Computed values

Ga(OH)F(H2O)-OGa(OH)2(H2O) in water, dash indicates the target bond, before onset of attack by B3LYP-D4/C-PCM => Ga–O distance to the leaving group 1.920 Å